Within DFT (r2SCAN), a (101)-oriented surface of triclinic BC16Ga15TiV47 (space group P1) is found to have a surface energy per unit area of 2.28 J/m².
orthorhombic BaNiP (space group Cmce) was studied in DFT (r2SCAN), where its volume per atom equals 22.5 Å³ per atom.
cubic Co2Hf3Sc (space group Fd-3m) was studied in DFT (r2SCAN), where its bulk elastic modulus equals 116 GPa.
Mg on Sc's site in ScI2Cl (space group C2/m) was studied in derived from HSE06, and from the study of a defect (r2SCAN+rVV10, against HSE06's band edges, with one trapped carrier's self-interaction removed), where its depth of the dopant acceptor level from the nearest band edge equals 0.74 eV.
Within DFT (r2SCAN), the (10-12) surface of Sc2Ti3Ge3 (space group P63/mcm) is found to have a surface energy per unit area of 1.25 J/m².
Within r2SCAN+rVV10, Bi2SiO5 (space group Cmc21) is found to have a volume per atom of 13.7 Å³ per atom.
cubic B3Ca5N6 (space group Im-3m) was studied in r2SCAN+rVV10, where its surface energy of the most stable facet and termination equals 0.71 J/m².
A (001)-oriented surface of orthorhombic BLaPd4 (space group Pnma) was studied in DFT (r2SCAN), where its surface energy per unit area equals 1.34 J/m².
Within DFT (r2SCAN), monoclinic MnRhTe4 (space group P21/m) (remark: the magnetic order is undecided) is found to have a largest local moment of 3.86 μB, a magnetisation μ0M of 0.26 T, an absolute spin polarisation at the Fermi level of 6 % and a min(E_non-FM) − EFM of -1 meV per magnetic atom.
Within DFT (r2SCAN), triclinic B3CsMg4N6 (space group P-1) is found to have an enthalpy of formation of -1.02 eV atom⁻¹.
Mg7Sn8GeF48 (space group R-3) was studied in DFT (r2SCAN), where its volume per atom equals 13.6 Å³ per atom.
The (110) surface of Er4WN4 (space group P4/nmm) was studied in DFT (r2SCAN), where its work function Φ equals 2.84 eV.